Calculated properties

Calculations on the reaction MoCl5 → MoCl4* + Cl* at a full inhibitor layer of trimethoxy(propyl)silane (bound by Si(nPr)(OMe)3 + H* → SiC5H13O2* + CH4O; 2.5 per nm²) on amorphous HfO2 with 6.7 OH/nm² (cell footprint 1.19 nm², gas pressure set to 10 Pa) with transition-state theory on HSE06-D3(BJ)//r2SCAN+rVV10 (remark: not checked against measurements; a product has no bond to the surface, and might desorb; a surface atom is drawn up, over an unknown barrier; from a constrained structure, not a true saddle; its electronic state is in doubt; one patch of a glass that a learned potential made; with estimated vibrations) yield a log10 of the net rate per site in s⁻¹ at 250 °C, ignoring competing reactions of -6.9, a log10 of the net rate per site in s⁻¹ at 400 °C, ignoring competing reactions of -5.8 and a log10 of the net rate per site in s⁻¹ at 550 °C, ignoring competing reactions of -5.1. With transition-state theory on rev-vdW-DF2//r2SCAN+rVV10, we obtain for the reaction HfCl4 → HfCl3* + Cl* at a full inhibitor layer of butylphosphonic acid (bound by BuPO3H2 → PC4H10O3* + ½ H2; 5.7 per nm²), less one molecule per cell, on clean Ru(0001) (cell footprint 1.57 nm², gas pressure set to 10 Pa) (remark: not checked against measurements; from a constrained structure, not a true saddle; the inhibitors move aside, over an unknown barrier; the reference layer relaxed to a lower form; the top may be a constrained point on the way into the layer; with estimated vibrations) a log10 of the net rate per site in s⁻¹ at 150 °C, ignoring competing reactions of -19.6, a log10 of the net rate per site in s⁻¹ at 250 °C, ignoring competing reactions of -15.9 and a log10 of the net rate per site in s⁻¹ at 350 °C, ignoring competing reactions of -13.4. With transition-state theory on rev-vdW-DF2//r2SCAN+rVV10, we obtain for the reaction O-[C6H11]* + Hf(NMe2)4 → O-Hf(NMe2)3* + [C6H11]NMe2 (Hf(NMe2)4 = tetrakis(dimethylamido)hafnium) at a full inhibitor layer of 3-hexyne (bound by hexyne + H* → C6H11*; 3.1 per nm²), less one molecule per cell, on TiN(111) covered by a complete O layer continuing the N sublattice, with H on one third of the O atoms (cell footprint 1.62 nm², gas pressure set to 10 Pa) (remark: not checked against measurements; a surface atom is drawn up, over an unknown barrier; from a constrained structure, not a true saddle; other bonds change too; the final products' energy is unknown; with estimated vibrations) a log10 of the net rate per site in s⁻¹ at 150 °C, ignoring competing reactions of -42.7, a log10 of the net rate per site in s⁻¹ at 250 °C, ignoring competing reactions of -35.5 and a log10 of the net rate per site in s⁻¹ at 350 °C, ignoring competing reactions of -30.7. Calculations on the reaction O-[C5H10F3Si]* + Ru(EtCp)2 → O-Ru(EtCp)* + [C5H10F3Si]EtCp (Ru(EtCp)2 = bis(ethylcyclopentadienyl)ruthenium) at a full inhibitor layer of (dimethylamino)dimethyl(3,3,3-trifluoropropyl)silane (bound by SiMe2(C2H4CF3)(NMe2) + H* → SiC5H10F3* + C2H7N; 2.1 per nm²), less one molecule per cell, on amorphous SiO2 with 4.1 OH/nm² (cell footprint 1.45 nm², gas pressure set to 10 Pa) with transition-state theory on HSE06-D3(BJ)//r2SCAN+rVV10 (remark: not checked against measurements; a higher saddle may lie on the way; an unconfirmed saddle; one patch of a glass that a learned potential made; the separated products may be too high; the slab has a lower form; with estimated vibrations) yield a log10 of the net rate per site in s⁻¹ at 150 °C, ignoring competing reactions of -39.3, a log10 of the net rate per site in s⁻¹ at 250 °C, ignoring competing reactions of -32.4 and a log10 of the net rate per site in s⁻¹ at 350 °C, ignoring competing reactions of -27.7. Calculations on the reaction C2H3O2* → C2H3O* + O* at a full inhibitor layer of acetic acid (bound by AcOH → C2H3O2* + ½ H2; 6.7 per nm²) on clean Cu(111) (slab cell with a surface area of 1.48 nm²) with transition-state theory on r2SCAN+rVV10 (remark: this method missed its lab check on layers' densities and losses; faster ways of decomposing weren't searched; the product can fall back, so it assumes a further step that takes 1 s; the products may lie far above their lowest places; with estimated vibrations) yield a log10 of the net rate per site in s⁻¹ at 150 °C, ignoring competing reactions of -25.6, a log10 of the net rate per site in s⁻¹ at 250 °C, ignoring competing reactions of -20.8, a log10 of the net rate per site in s⁻¹ at 350 °C, ignoring competing reactions of -17.5 and a log10 of the net rate per site in s⁻¹ at 450 °C, ignoring competing reactions of -15.1.